Computed values

Crystal, Case, Functional, Remark, Result
ZnO (P63mc) with P on 2.78% of the Zn sites (1.2×10²¹ cm⁻³), "periodic array of neutral dopants, at the undoped r2SCAN lattice, site symmetry m, no spin-orbit coupling", r2SCAN, "not checked against measurements; another form is close in energy, and other methods may prefer it", Ω_cell × rms electron–dopant matrix element M_kk′ for k and k′ 0.60 Å⁻¹ apart at 1.05 eV from the band edge 140 eV Å³
rutile GeO2 (P42/mnm) with Zr on 2.08% of the Ge sites (7.5×10²⁰ cm⁻³), "periodic array of neutral dopants, at the undoped r2SCAN lattice, no spin-orbit coupling", r2SCAN, not checked against measurements, Ω_cell × rms electron–dopant matrix element M_kk′ for k and k′ 0.62 Å⁻¹ apart at 1.07 eV from the band edge 12 eV Å³
Zn₂SnO₄ (P₄₁₂₂) doped with Ti on 6.25% of the Sn sites (7.7×10²⁰ cm⁻³), "periodic dopants in the neutral charge state, lattice vectors of the r2SCAN-relaxed undoped host, spin-orbit effects omitted", r2SCAN, not checked against measurements, Ω_cell × rms electron–dopant matrix element M_kk′ for k and k′ 0.63 Å⁻¹ apart at 1.11 eV from the band edge 57 eV Å³
2H-WS₂ (P63/mmc) with 6.25% of the S atoms replaced by Se (2.3×10²¹ cm⁻³), "layered bulk, periodic dopants (q = 0), undoped r2SCAN+rVV10 cell, w/o SOC", LAK on r2SCAN+rVV10 geometries, not checked against measurements, Ω_cell × rms electron–dopant matrix element M_kk′ for k and k′ 1.14 Å⁻¹ apart at 0.01 eV from the band edge 4 eV Å³
bulk GaAs (F-43m) in which 1.56% of the gallium sites are occupied by hafnium (impurity density 3.4×10²⁰ cm⁻³), "periodic dopants in the neutral charge state, lattice vectors of the r2SCAN-relaxed undoped host, spin-orbit effects omitted", TASK on r2SCAN geometries, not checked against measurements, Ω_cell × rms electron–dopant matrix element M_kk′ for k and k′ 0.96 Å⁻¹ apart at 0.43 eV from the band edge 57 eV Å³
bulk CdTe (F-43m) in which 1.56% of the tellurium sites are occupied by iodine (impurity density 2.3×10²⁰ cm⁻³), "regular array of uncharged dopant atoms, r2SCAN+rVV10-optimized cell of the undoped host, spin-orbit effects omitted", TASK on r2SCAN geometries, not checked against measurements, Ω_cell × rms electron–dopant matrix element M_kk′ for k and k′ 0.42 Å⁻¹ apart at 0.82 eV from the band edge 71 eV Å³
bulk InAs (F-43m) in which 3.12% of the arsenic sites are occupied by antimony (impurity density 5.6×10²⁰ cm⁻³), "regular array of uncharged dopant atoms, r2SCAN+rVV10-optimized cell of the undoped host, spin-orbit effects omitted", r2SCAN, not checked against measurements, Ω_cell × rms electron–dopant matrix element M_kk′ for k and k′ 0.90 Å⁻¹ apart at 1.27 eV from the band edge 61 eV Å³
2H-MoSe2 (P63/mmc) with Te on 6.25% of the Se sites (2.0×10²¹ cm⁻³), "bulk layered crystal, periodic array of neutral dopants, at the undoped r2SCAN+rVV10 lattice, no spin-orbit coupling", LAK on r2SCAN+rVV10 geometries, not checked against measurements, Ω_cell × rms electron–dopant matrix element M_kk′ for k and k′ 1.10 Å⁻¹ apart at 0.03 eV from the band edge 11 eV Å³
InGaZnO4 (R3m) with Lu on 6.25% of the In sites (7.7×10²⁰ cm⁻³), "crystal with Ga and Zn in separate layers, periodic array of neutral dopants, at the undoped r2SCAN lattice, no spin-orbit coupling", r2SCAN, not checked against measurements, Ω_cell × rms electron–dopant matrix element M_kk′ for k and k′ 0.60 Å⁻¹ apart at 1.09 eV from the band edge 38 eV Å³
ZnO (P63mc) with Be on 1.39% of the Zn sites (5.9×10²⁰ cm⁻³), "periodic array of neutral dopants, at the undoped r2SCAN lattice, no spin-orbit coupling", r2SCAN, not checked against measurements, Ω_cell × rms electron–dopant matrix element M_kk′ for k and k′ 0.40 Å⁻¹ apart at 0.54 eV from the band edge 45 eV Å³
InN (P63mc) with S on 6.25% of the N sites (2.0×10²¹ cm⁻³), "periodic array of neutral dopants, at the undoped r2SCAN lattice, no spin-orbit coupling", LAK on r2SCAN geometries, not checked against measurements, Ω_cell × rms electron–dopant matrix element M_kk′ for k and k′ 0.55 Å⁻¹ apart at 1.44 eV from the band edge 34 eV Å³
"hexagonal wurtzite-phase CdSe, space group P6₃mc (No. 186), with I on 6.25% of the Se sites (1.1×10^21 cm^-3)", "regular array of uncharged dopant atoms, r2SCAN+rVV10-optimized cell of the undoped host, spin-orbit effects omitted", TASK on r2SCAN geometries, not checked against measurements, Ω_cell × rms electron–dopant matrix element M_kk′ for k and k′ 0.45 Å⁻¹ apart at 0.98 eV from the band edge 36 eV Å³